DFT results

According to r²SCAN ΔSCF on r²SCAN+rVV10 geometries, a surface Al atom (bonded to 3 N, and to N of the adsorbate; level with the adsorbate-free surface's top heavy atom) beside reacted SiMe3(NHSiMe3) (split into C5H16NSi2 (on Al and N) and CH3 (on Al)) on clean (10-10)-oriented AlN surface (coverage 0.59 per nm²) (remark: its lab check passed, but had no case like this; its calibration, in a metal, may not carry over; other products may be lower) has a core-level Al 2p3/2 binding energy (from the vacuum level of the adsorbate-free surface, calibrated to one measured line) of 77.83 eV.